Formula	Space group	System	Theory	Remark	Result
monoclinic hafnium(IV) oxide	P21/c	silver-on-hafnium substitution, net spin moment: 0 μB for charge -1, 1 μB for charge -2	HSE06	-	mass-weighted displacement ΔQ between the charge states (-1/-2) 3.26 amu^½ Å; largest displacement of an atom between the charge states (-1/-2) 0.25 Å
α-aluminum(III) oxide	-	oxygen interstitial, net spin moment: 1 μB for charge -1, 0 μB for charge -2	HISS	one charge is never the lowest (negative U)	mass-weighted displacement ΔQ between the charge states (-1/-2) 3.63 amu^½ Å; largest displacement of an atom between the charge states (-1/-2) 0.38 Å
beta-trisilicon tetranitride	-	antimony-on-nitrogen substitution, nitrogen site having 3 silicon neighbours, mean distance 1.74 Å, excess of spin-up over spin-down worth 0 μB at charge -2 and 1 μB at charge -3	r²SCAN	it has rearranged away from the named sites; one charge is never the lowest (negative U)	mass-weighted displacement ΔQ between the charge states (-2/-3) 4.18 amu^½ Å; largest displacement of an atom between the charge states (-2/-3) 0.33 Å
Si (elemental silicon)	-	yttrium in an interstitial position, net spin moment: 0 μB for charge +3, 1 μB for charge +2	r²SCAN	-	mass-weighted displacement ΔQ between the charge states (+3/+2) 0.76 amu^½ Å; largest displacement of an atom between the charge states (+3/+2) 0.04 Å